Task: estimate the r²SCAN result for the hafnium titanium tungsten carbide HfTiWC2 (R3m) (same cell size and shape as HfVWC2).
Answer: mean distance to the nearest neighbour 2.146 Å and mean distance from the Ti site to its 6 nearest neighbours 2.171 Å